As measured, H2O (ice, P63/mmc) has an optical gap of 7.4 eV (ultraviolet absorption edge). According to evGW0 from r2SCAN, ice VIII (H2O) (I41/amd) has a minimum vertical QP gap in eigenvalue-only self-consistent GW with fixed W (evGW0) of 10.29 eV.
According to evGW0 from PBE, Sr₂CoTaO₆ (Fm3̄m) has a minimum vertical QP gap in eigenvalue-only self-consistent GW with fixed W (evGW0) of 2.66 eV.